Calculated properties

formula & case & theory & TS distance between the H and N atoms that become bonded [Å] & TS distance between the Fe and O atoms that become bonded [Å] & transition-state interatomic distance of the O–H bond broken in the reaction [Å] & TS bond length of the shorter of the two Fe–N bonds that are cleaved [Å] & transition-state interatomic distance of the Fe–N bond broken in the reaction, larger of two values [Å] & lower bound on the size of the imaginary frequency along the reaction coordinate at the TS [cm^-1] \\
\hline
SiO2(101) surface (α-cristobalite) bearing 4.9 OH/nm² as single silanols & reaction O-Fe(iPr-amd)* + HCOOH → O-Fe(O2CH)* + HiPr-amd (co-reactant's ligand exchange; following O-H* + Fe(iPr-amd)2 → O-Fe(iPr-amd)* + HiPr-amd; the grafted Fe is bonded to one O and one OH of the surface; iPr-amd = N,N'-diisopropylacetamidinato), 1.63 nm² simulation cell & r2SCAN+rVV10 & 1.64 & 2.97 & 1.03 & 2.06 & 2.13 & 79 \\